Calculated properties

Compound	Space group	Case	Method	Remark	Result
yttrium aluminum nitride (Y2AlN3)	Immm	-	LDA	doubtful: it includes the strain energy of another functional's geometry	formation energy per atom -1.65 eV atom⁻¹
cobalt nickel nitride (Co3Ni3N2)	P321	1/1 superlattice	PBEsol	-	DOS within ~0.4 eV of E_F 1.036 states/eV per atom; spin polarization P close to the Fermi level -22.39 %; largest local magnetic moment (spin contribution) 0.603 μB
gallium telluride	-	2D sheet, bilayer, 180° twist, Te on top of Ga	PBE+D3(BJ)	-	E_vac − E_CBM 4.07 eV
SnGeSTe	P4mm	-	LDA	doubtful: it includes the strain energy of another functional's geometry	formation energy per atom -0.27 eV atom⁻¹
Co2NiPtCu4	P4mm	1 + 1 superlattice	EAM (force field)	-	elastic tensor component C44 86.74 GPa; polycrystalline Poisson's ratio ν (Hill average) 0.324; speed of sound (longitudinal, polycrystalline) 4.372 km/s; transverse sound velocity v_t of the polycrystalline aggregate 2.232 km/s; Debye temperature (elastic) 327.0 K
CdMgSi2P4	I-4	-	WC	-	theoretical band gap 1.36 eV
Ga3In3P5As	Cm	1/1 superlattice	PBEsol	-	directional harmonic mean hole mass ⟨1/m_h*⟩⁻¹ 0.134 m_0
PtNiSe2	-	sheet, two layers, parallel, Se over Ni	LDA	doubtful	workfunction 5.28 eV
WSTe	-	2D sheet, bilayer, 180° twist, S on top of Te	LDA	doubtful	E_vac − E_CBM 3.27 eV
Sn2Pb2Se2TeS	P4/mmm	3/3 superlattice	PBEsol	-	volume 28.1 A^3/atom
MoSeTe	-	2D sheet	r2SCAN	-	theoretical band gap 1.47 eV
Zn2Co2O2TeSe	P3m1	2/2 superlattice	PBEsol	-	spin polarization P close to the Fermi level -77.80 %; largest local magnetic moment (spin contribution) 2.344 μB
PdBrCl	Cc	1/1 superlattice	LDA	-	formation energy per atom -0.60 eV atom⁻¹
silver gallium aluminum oxide (Ag2GaAlO4)	P-3m1	-	PBE	-	theoretical band gap 0.99 eV
Mo4S4Se3Te	Pm	-	r²SCAN+D3(BJ)	-	effective mass of electrons 0.63 m_0
tungsten ditelluride	-	2D sheet, bilayer, 0° twist, Te at the hollow site	rev-vdW-DF2	doubtful	ionisation energy 4.86 eV
Ba2TeSe	P4/mmm	3/3 superlattice	PBEsol	-	directional harmonic mean hole mass ⟨1/m_h*⟩⁻¹ 0.380 m_0
NbPbS2	P63/mmc	-	PBEsol	-	ρ 7.104 g/cm3; ⟨d_NN⟩ 2.568 Å; unit-cell parameter a 3.336 Å; c-axis lattice parameter 17.67 Å; average distance from Nb to its 6 nearest neighbors 2.463 Å
gallium(II) sulfide	-	2D sheet, 2L, θ = 180°, S-over-hollow registry	PBE+D4	-	E_vac − E_CBM 3.85 eV
Be4IBr6Cl	Pm	1/1 superlattice	LDA	doubtful	directional harmonic mean hole mass ⟨1/m_h*⟩⁻¹ 3.579 m_0
BiSnSbTe4	-	2D sheet, two stacked monolayers, same orientation, tellurium above deeper-lying tellurium	r²SCAN+rVV10	doubtful	E_vac − E_CBM 4.51 eV
PbSnGeSi	P-4m2	2/2 superlattice	PBE	doubtful: the k-mesh, or the interpolation on it, may be too coarse	DOS within ~0.4 eV of E_F 0.097 states/eV per atom
Ag-Au-Cu-Sn compound AgAuCu2Sn2	I4mm	1/1 superlattice	r2SCAN	-	DOS within ~0.4 eV of E_F 0.320 states/eV per atom
Ge2SSe	Cm	-	PBE	doubtful: the gap is so narrow that the bands may be inverted	effective mass of electrons 0.12 m_0